First-principles data

At the r2SCAN shifted to the HSE06 gap + spin-orbit coupling level, BiCu2AlSe4 (I-42m) shows a theoretical onset above band gap of 0.77 eV, an onset of direct absorption at 10 per μm of 1.60 eV, a direct absorption at 589 nm of 19 per μm and an efficiency of an ideal solar cell 0.5 μm thick by direct absorption of 7.9 %.
According to r²SCAN, RhFe$_{5}$ (P4/mmm) has a unscreened plasma energy of free electrons of 5.48 eV, a least unscreened plasma energy over polarisations of 5.23 eV, a lowest plasmon of 8.92 eV, a sunlight absorbed by an opaque piece of 39 %, a daylight through a 10 nm film of 20 % and a width of hyperbolic range of 0.00 eV.
According to r²SCAN, Ti3Mn2RuSi3 (Amm2) has an electrons per atom (filled shells, Si 3p) of 3.1 and a band centre from the Fermi level (filled shells, Si 3p) of -3.66 eV.
According to HSE06, PaEuBa$_{2}$O$_{6}$ (P2$_{1}$/c) has a theoretical band gap of 3.5 eV.
According to HSE06, Ra$_{2}$Rb$_{2}$O$_{3}$ (C2/m) has a theoretical band gap of 1.7 eV.
According to r²SCAN, Ir$_{2}$NbTaSr (I$\bar{4}$m2) has a mean Bader basin volume (Sr) of 17.9 Å³, a mean Bader basin volume (Ta) of 16.5 Å³, a mean Bader basin volume (Nb) of 15.7 Å³ and a mean Bader basin volume (Ir) of 28.2 Å³.
According to r²SCAN, ordered Ba$_{1.5}$Sr$_{1.5}$Ge$_{2}$ (Amm2) has a volume of 35 Å³ per atom.
At the r²SCAN level, NiPd2As4 (C2/m) shows a width of hyperbolic range of 0.00 eV and a mean interband ε2 from 800 to 2500 nm of 48.
According to r2SCAN+rVV10, MnTlSbS$_{3}$ (P2$_{1}$/m) has a theoretical band gap of 1.3 eV.
According to r²SCAN, Sc$_{5}$CSe$_{5}$ (C2/m) has a plasma frequency of 2.55 eV, a rms Fermi velocity of 4.45 ×10⁵ m/s, a resistivity times mean free path of 34.8 ×10⁻¹⁶ Ω m², a lowest plasma frequency of 2.20 eV, a highest plasma frequency of 3.01 eV and a resistivity times mean free path along best axis of 26.9 ×10⁻¹⁶ Ω m².
At the HSE06 level, KAm2F8 (C2/m) shows a theoretical band gap of 0.2 eV.
At the r²SCAN level, Sr3MgAl (Cmcm) shows a wavelength (dip in reflectance) of 580 nm and a reflectance (dip in reflectance) of 49 %.
At the r²SCAN level, the 193Ir Mössbauer spectrum of PdIr$_{4}$V$_{5}$ (P4/mmm) shows a mean isomer shift against Ir metal of 1.37 mm/s.
At the r2SCAN+rVV10 level, ThI3Cl (C2/m) shows a hole mass (at 6° from [10−1]) of 0.85 m_e, a hole mass (along b) of 0.95 m_e and a hole mass (at 16° from [101]) of 6.8 m_e.
At the r2SCAN+rVV10 level, Nb$_{4}$FeS$_{8}$ (C2/m) shows a states at the Fermi level per eV per atom of its element (Fe 3d) of 0.67, a states at the Fermi level per eV per atom of its element (Nb 4d) of 0.75 and a states at the Fermi level per eV per atom of its element (S 3p) of 0.15.
According to r²SCAN, InIrRhTi (F$\bar{4}$3m) has a states at the Fermi level of 0.51 per eV per atom.
At the r²SCAN level, ordered TaW$_{0.2}$Mo$_{0.8}$ (P4/mmm) shows an electrons per atom (filled shells, Ta 5d) of 3.9, a band centre from the Fermi level (filled shells, Ta 5d) of -2.05 eV, an electrons per atom (filled shells, W 5d) of 5.0, a band centre from the Fermi level (filled shells, W 5d) of -2.06 eV, an electrons per atom (filled shells, Mo 4d) of 5.3 and a band centre from the Fermi level (filled shells, Mo 4d) of -1.95 eV.
According to r²SCAN, Mg5Pd6Bi (Cmmm) has a states at the Fermi level of 0.35 per eV per atom.
At the r2SCAN+rVV10 level, ordered AlSb$_{0.5}$P$_{0.5}$ (P$\bar{4}$m2) shows an energy above hull of 75 meV/atom, a cohesive energy of 3.87 eV/atom, a density of 3.50 g/cm³ and a formation energy with spin-orbit coupling of -0.408 eV/atom.
At the r²SCAN level, Zr2NiPdAg2In2 (P-4m2) shows a bulk modulus of 133 GPa.
According to r2SCAN+rVV10, PaCeRb$_{2}$Te$_{4}$ (P2/m) has a plasma frequency of 0.66 eV, a rms Fermi velocity of 1.79 ×10⁵ m/s, a resistivity times mean free path of 219 ×10⁻¹⁶ Ω m², a lowest plasma frequency of 0.52 eV, a highest plasma frequency of 0.79 eV and a resistivity times mean free path along best axis of 158 ×10⁻¹⁶ Ω m².
At the r²SCAN level, PuAcCaO$_{6}$ (P$\bar{3}$1c) shows a magnetic moment of 0.0 μB per atom.
At the r²SCAN level, ReTmBa$_{2}$O$_{6}$ (Fm$\bar{3}$m) (remark: 4f moments left out) shows a log moment slope with log volume of 0.07 and a hydrostatic bulk modulus of 161 GPa.
According to r²SCAN, LaRh2SnP (P4/nmm) has a plasma frequency of 3.76 eV, a rms Fermi velocity of 4.39 ×10⁵ m/s, a resistivity times mean free path of 16.0 ×10⁻¹⁶ Ω m², a lowest plasma frequency of 3.18 eV, a highest plasma frequency of 4.01 eV and a resistivity times mean free path along best axis of 13.8 ×10⁻¹⁶ Ω m².
According to r²SCAN, Er2CoGe2 (C2/m) has a plasma frequency of 1.97 eV, a rms Fermi velocity of 2.43 ×10⁵ m/s, a resistivity times mean free path of 32.9 ×10⁻¹⁶ Ω m², a lowest plasma frequency of 1.73 eV, a highest plasma frequency of 2.09 eV and a resistivity times mean free path along best axis of 29.0 ×10⁻¹⁶ Ω m².
According to r2SCAN + spin-orbit coupling, V$_{2}$InK$_{3}$O$_{8}$ (P$\bar{3}$m1) has a valence spin splitting of 0.00 meV, a valence spin splitting coefficient α of 0.00 eV Å, a conduction spin splitting of 0.00 meV and a conduction spin splitting coefficient α of 0.00 eV Å.
According to r²SCAN, InPtMg$_{2}$ (P4/mmm) has a volume of 19 Å³ per atom.
According to r2SCAN+rVV10, Sn$_{3}$Y$_{8}$AsTe$_{4}$ (R$\bar{3}$m) has an interband ε2 (3 eV) of 9.0 and an interband ε2 (5 eV) of 9.1.
According to r²SCAN, Cr3Mn (P4/mmm) has a mean Bader charge (Cr) of 0.04 e and a mean Bader charge (Mn) of -0.11 e.
At the r²SCAN level, KBa4Ti5O14F (P4/mmm) shows a distance to the next valence band of 0.01 eV.
At the r2SCAN+rVV10 level, C10H6CuN6O8 (P-1) shows an energy above hull of 438 meV/atom, a cohesive energy of 4.98 eV/atom and a density of 2.08 g/cm³.
At the r²SCAN level, LaSbS3 (Pnma) shows a field gradient Vzz (La) of -8.34 ×10²¹ V/m², a field gradient's asymmetry (La) of 0.29, a quadrupole coupling size (La) of 41.6 MHz, a highest NQR line (La) of 8.83 MHz, a field gradient Vzz (Sb) of -24.7 ×10²¹ V/m² and a field gradient's asymmetry (Sb) of 0.11.